First-principles data

formula & space group & system & method & charge gap of the paramagnetic DMFT solution [eV] & DMFT mass enhancement 1/Z & linear specific-heat coefficient γ (DMFT, per f.u.) [mJ/(mol K²)] & maximum persistent local magnetic moment along one axis in the paramagnetic state (DMFT) [μ_B] & largest single-axis instantaneous local moment from dynamical mean-field theory [μ_B] & experiment \\
\hline
B2 CoTi & - & double counting: fixed, kelvin: 600 & PBEsol+DMFT at 600 K with a fixed double counting, paramagnetic & 0.0 & 1.7 & 10.7 & 0.5 & 1.63 & CoTi (Pm-3m): band gap = 0 eV (a metal, no gap) \\
PdLaO3 & R-3c, no. 167 & double counting: following, kelvin: 600 & PBEsol+DMFT at 600 K, paramagnetic & 0.0 & 1.4 & 6.3 & 0.2 & 1.18 & - \\